Calculated properties

hydroxylated monoclinic HfO2(-111) surface with 2.3 terminal and 2.3 bridging OH groups per nm², reaction Hf(NEtMe)4 → Hf(NEtMe)3* + NEtMe* (with further changes of bonds; Hf(NEtMe)4 = tetrakis(ethylmethylamido)hafnium), 1.31 nm² of surface per supercell
functional: optB88-vdW//r²SCAN+rVV10
remark: r2SCAN+rVV10 missed its lab check on barriers; crowded by its periodic images
transition-state energy relative to the adsorbed state: 0.66 eV
apparent activation energy relative to the separated reactants: -1.60 eV